Simulation summary

At the DFT (LDA) level, polar orthorhombic (Pca21) ZrO2 with Sc on 6.25% of the cation sites and compensating vacancies on 1.56% of the O sites ((001) film at +2% biaxial strain, one quasi-random Zr30Sc2O63 cell, single domain, axis 1 the long one and 3 along the polarization as counted from fluorite) (remark: not checked against measurements) shows a stiffness tensor element c11 of 305 GPa, a stiffness tensor element c22 of 361 GPa, a stiffness tensor element c33 of 341 GPa, a stiffness tensor element c23 of 115 GPa, a stiffness tensor element c13 of 97 GPa and a stiffness tensor element c12 of 105 GPa.